| crystal | system | functional | remark | result |
|---|---|---|---|---|
| amorphous HfO$_{2}$ surface with an OH density of 6.7 nm⁻² | (cyclopentadienyl)tris(dimethylamido)hafnium adsorbed on a full inhibitor layer of 1-hexyne (bound by BuCCH + OH* → C6H9* + H2O; 5.0 per nm²), less one molecule per cell,, 1.19 nm² cell | ωB97M-V//r²SCAN+rVV10 | not checked against measurements; one patch of a glass that a learned potential made | molecular adsorption energy (negative if bound) -1.07 eV |
| clean TiN (100) facet | reaction [C4H9S]* + ZnEt2 → Et* + [C4H9S]ZnEt (ZnEt2 = diethylzinc) at a full inhibitor layer of butanethiol (bound by BuSH → C4H9S* + ½ H2; 5.6 per nm²), 1.78 nm² cell, gas at 10 Pa | transition-state theory on r²SCAN+rVV10 | not checked against measurements; from a constrained structure, not a true saddle; in the adsorbed product the ligand only bridges to the surface; the products lie above the transition state; the reference layer relaxed to a lower form; the top may be a constrained point on the way into the layer; with estimated vibrations | log10 of the reverse rate constant in s⁻¹ (250 °C) 10.2 |